At the RPBE level, a single Pd atom adsorbed at a close-packed step of Cu(100) (remark: the same calculation in r2SCAN+rVV10 missed its lab check on barriers) shows a diffusion barrier for hops on the terrace above the step of 0.643 eV, a hop barrier for an adatom attached at the step's foot, moving along the step of 0.324 eV, an energy barrier for an adatom at the upper step edge to hop down to the lower terrace of 0.988 eV, a Schwoebel barrier for hopping over the step edge (descent saddle less terrace saddle) of 0.324 eV, an activation energy for step descent via the exchange mechanism, starting at the upper edge of 0.610 eV and an ESB for descent by exchange (descent transition state relative to terrace transition state) of -0.054 eV.

According to PBEsol, a single Pd atom adsorbed at a close-packed step of Au(100) (remark: the same calculation in r2SCAN+rVV10 missed its lab check on barriers) has a diffusion barrier for hops on the terrace above the step of 0.972 eV, a hop barrier for an adatom attached at the step's foot, moving along the step of 0.560 eV, an energy barrier for an adatom at the upper step edge to hop down to the lower terrace of 1.217 eV, a Schwoebel barrier for hopping over the step edge (descent saddle less terrace saddle) of 0.193 eV, an activation energy for step descent via the exchange mechanism, starting at the upper edge of 0.567 eV and an ESB for descent by exchange (descent transition state relative to terrace transition state) of -0.458 eV.

According to r2SCAN+rVV10, an isolated Mn atom adsorbed at the B-type ledge of Ru(0001) (triangular microfacet geometry) (remark: this method missed its lab check on barriers; the program warned about an electronic state; the slab's magnetism may be an artefact) has a diffusion barrier for hops on the terrace above the step of 0.154 eV, a hop barrier for an adatom attached at the step's foot, moving along the step of 0.259 eV, an energy barrier for an adatom at the upper step edge to hop down to the lower terrace of 0.670 eV, a Schwoebel barrier for hopping over the step edge (descent saddle less terrace saddle) of 0.662 eV, an activation energy for step descent via the exchange mechanism, starting at the upper edge of 0.951 eV and an ESB for descent by exchange (descent transition state relative to terrace transition state) of 0.943 eV.

At the PBEsol level, the Ir monomer at an A step (square microfacet) on Pd(111) (remark: the same calculation in r2SCAN+rVV10 missed its lab check on barriers; the adatom is metastable, as it's lower once it enters or rearranges the surface; functionals disagree on its spin) shows a diffusion barrier for hops on the terrace above the step of 0.070 eV, a hop barrier for an adatom attached at the step's foot, moving along the step of 0.855 eV, an energy barrier for an adatom at the upper step edge to hop down to the lower terrace of 0.878 eV, a Schwoebel barrier for hopping over the step edge (descent saddle less terrace saddle) of 0.679 eV, an activation energy for step descent via the exchange mechanism, starting at the upper edge of 0.006 eV and an ESB for descent by exchange (descent transition state relative to terrace transition state) of -0.193 eV.

According to PBEsol, a single Au atom adsorbed at a close-packed step of Ir(100) (remark: the same calculation in r2SCAN+rVV10 missed its lab check on barriers) has a diffusion barrier for hops on the terrace above the step of 0.641 eV, a hop barrier for an adatom attached at the step's foot, moving along the step of 0.457 eV, an energy barrier for an adatom at the upper step edge to hop down to the lower terrace of 0.761 eV and a Schwoebel barrier for hopping over the step edge (descent saddle less terrace saddle) of 0.055 eV.

At the r2SCAN+rVV10 level, the Mn monomer at an A step (square microfacet) on Os(0001) (remark: this method missed its lab check on barriers) shows a diffusion barrier for hops on the terrace above the step of 0.168 eV, a hop barrier for an adatom attached at the step's foot, moving along the step of 0.612 eV, an energy barrier for an adatom at the upper step edge to hop down to the lower terrace of 0.251 eV and a Schwoebel barrier for hopping over the step edge (descent saddle less terrace saddle) of 0.216 eV.

At the PBEsol level, the Rh monomer at an A step (square microfacet) on Re(0001) (remark: the same calculation in r2SCAN+rVV10 missed its lab check on barriers) shows a diffusion barrier for hops on the terrace above the step of 0.573 eV, a hop barrier for an adatom attached at the step's foot, moving along the step of 1.163 eV, an energy barrier for an adatom at the upper step edge to hop down to the lower terrace of 0.906 eV, a Schwoebel barrier for hopping over the step edge (descent saddle less terrace saddle) of 0.211 eV, an activation energy for step descent via the exchange mechanism, starting at the upper edge of 0.778 eV and an ESB for descent by exchange (descent transition state relative to terrace transition state) of 0.084 eV.

At the r2SCAN+rVV10 level, a single Cr atom adsorbed at a close-packed step of W(110) (remark: this method missed its lab check on barriers; functionals disagree on its spin; the slab's magnetism may be an artefact) shows a diffusion barrier for hops on the terrace above the step of 0.408 eV, a hop barrier for an adatom attached at the step's foot, moving along the step of 0.369 eV, an energy barrier for an adatom at the upper step edge to hop down to the lower terrace of 0.813 eV and a Schwoebel barrier for hopping over the step edge (descent saddle less terrace saddle) of 0.599 eV.

At the PBEsol level, an isolated Ir atom adsorbed at the B-type ledge of Hf(0001) (triangular microfacet geometry) (remark: the same calculation in r2SCAN+rVV10 missed its lab check on barriers; the adatom is metastable, as it's lower once it enters or rearranges the surface) shows a diffusion barrier for hops on the terrace above the step of 0.343 eV, a hop barrier for an adatom attached at the step's foot, moving along the step of 0.204 eV, an energy barrier for an adatom at the upper step edge to hop down to the lower terrace of 2.070 eV, a Schwoebel barrier for hopping over the step edge (descent saddle less terrace saddle) of 1.597 eV, an activation energy for step descent via the exchange mechanism, starting at the upper edge of 0.532 eV and an ESB for descent by exchange (descent transition state relative to terrace transition state) of 0.060 eV.

According to RPBE, one adsorbed Al atom at a B-type step (triangular microfacet) of Al(111) with an alternating Al–Zn step edge (remark: the same calculation in r2SCAN+rVV10 missed its lab check on barriers; the adatom is metastable, as it's lower once it enters or rearranges the surface; the added element's arrangement is assumed) has a diffusion barrier for hops on the terrace above the step of 0.010 eV, a hop barrier for an adatom attached at the step's foot, moving along the step of 0.325 eV, an energy barrier for an adatom at the upper step edge to hop down to the lower terrace of 0.196 eV, a Schwoebel barrier for hopping over the step edge (descent saddle less terrace saddle) of 0.186 eV, an activation energy for step descent via the exchange mechanism, starting at the upper edge of 0.196 eV and an ESB for descent by exchange (descent transition state relative to terrace transition state) of 0.186 eV.